First-principles data

CuIrHf₂ (space group Fm3̄m, No. 225), in the Hf₂FeCu lattice by HLE17 => density of states N(E) averaged over approximately EF ± 0.2 eV 0.777 states/eV per atom, avg. Fermi velocity vF 3.842 10⁵ m/s
RuPtO4 (space group Cmmm), -1.2% biaxial strain in the (001) plane by r2SCAN => density of states N(E) averaged over approximately EF ± 0.2 eV 0.598 states/eV per atom, elastic strain energy 4.195 meV atom⁻¹, average in-plane stress (σxx + σyy)/2 (tensile > 0) -5.350 GPa
PtRh₂YB (space group P4/mmm, No. 123) by r2SCAN-L => density of states N(E) averaged over approximately EF ± 0.2 eV 0.060 states/eV per atom
Al₂GaN₂P (space group P3m1, No. 156), ε_[112̄0] = -1.5%, uniaxial by SCAN => density of states N(E) averaged over approximately EF ± 0.2 eV 0.063 states/eV per atom